First-principles data

trigonal Ac1 Li2 Na1 P2 [P-3m1] | HSE12 | energy at which optical absorption first reaches 10 per micrometre 2.307 eV | R at 589 nm 30.41 % | refractive index n (λ = 589 nm) 3.455 | extinction coefficient k at 589 nm 0.113 | refractive index n (λ = 193 nm) 2.277 | extinction coefficient k at 193 nm 2.496
tetragonal Ce1 P2 Pt2 [I4/mmm] | DFT-PBEsol | ΔE<sub>f</sub> -0.90 eV atom⁻¹
InGa5P6 [Pmm2], +0.75% shear strain between [100] and [010] | GFN1-xTB (tight binding) | total energy per atom referenced to zero strain 0.106 meV/atom | shear stress 0.193 GPa
orthorhombic Al2 Ga1 Pt6 Zn3 [Cmmm] | DFT-PBEsol | cell volume per atom 14.2 Å³/atom
tetragonal Ni1 Ta5 W4 [P4/mmm] | N12 | cell volume per atom 16.1 Å³/atom
MgY2FeO6 [C2/m], at 6 GPa | DFT-HSE06 | maximum spin magnetic moment on a single atom 1.924 μ_B
tetragonal Ag1 Pt6 Zr1 [P4/mmm], (001) plane strained biaxially by -1.2% | MS-PBEl | mean density of states in a window of roughly ±0.2 eV centred on E<sub>F</sub> 0.798 states/eV per atom | total energy per atom referenced to zero strain 4.228 meV/atom | avg. in-plane stress (+ = tension) -3.861 GPa
Pb4SSe2Te [I-42m] | DFT (LDA) (remark: doubtful: the gap is so narrow that the bands may be inverted) | hole effective mass (harmonic mean over directions) 0.502 m₀
monoclinic Al5 Co2 Pt1 Rh2 [C2/m] | DFT-PBEsol | mean density of states in a window of roughly ±0.2 eV centred on E<sub>F</sub> 0.374 states/eV per atom
MoPd7 [I4/mmm], -2.25% biaxial strain in the (100) plane | DFT-r2SCAN | cell volume per atom 14.6 Å³/atom
SbNi2GaO6 [R3] | SCAN+rVV10 | CBM effective mass 0.31 m₀
orthorhombic ordered W<sub>0.75</sub>Mo<sub>0.25</sub>S<sub>2</sub> [Imm2], (010) plane strained biaxially by -2% | r2SCAN+D3(BJ) | hole effective mass (harmonic mean over directions) 0.758 m₀ | total energy per atom referenced to zero strain 14.64 meV/atom | avg. in-plane stress (+ = tension) -6.617 GPa
CaNbVO6 [P-1], P-1 order with 33% unlike pairs | DFT-r2SCAN (remark: doubtful: two programs disagree under PBEsol) | extinction coefficient k at 193 nm 1.138
tetragonal Cu1 Fe3 Pt12 [P4/mmm] | SevenNet-0 (machine-learned potential) (remark: not the ground state) | wavenumber of the lowest-lying optical phonon at the Brillouin zone centre (negative if imaginary) 39.65 1/cm
orthorhombic Fe1 Mn1 Sn1 [Pnma], -3.6% biaxial (001) strain at constant perpendicular cell length | PBEsol+DMFT | theoretical E<sub>gap</sub> 0.00 eV
orthorhombic Hf1 Re1 Se4 [Cmmm] | DFT-PBEsol | mean density of states in a window of roughly ±0.2 eV centred on E<sub>F</sub> 0.702 states/eV per atom | spin polarization ratio near the Fermi energy -9.17 % | maximum spin magnetic moment on a single atom 0.727 μ_B